crystal	symmetry	case	method	remark	result
titanium	P63/mmc	self-supporting film (orientation (0001), thickness 3.94 nm), 17-atomic-layer-thick film	PBEsol on rescaled r2SCAN geometries	functionals differ widely on its moments	max. site magnetic moment 0.12 μB; lowest signed atom-resolved magnetic moment (positive along the largest moment) -0.02 μB; summed site magnetic moments Σm_i per 17-atom cell 0.20 μB
Cl-covered Ge(111)	-	reaction BH3(g) + Cl* → BH2* + HCl(g) (exchange with a surface group; the two bonds swap partners) at a surface Ge atom, 1.25 nm² simulation cell	r2SCAN+rVV10	not checked against measurements	pre-reaction adsorption energy, negative when bound -0.25 eV; energy of the separated products relative to the separated reactants 0.31 eV; reaction energy to the adsorbed product state, referenced to the separated reactants, before desorption 0.17 eV; desorption energy of the gaseous product 0.14 eV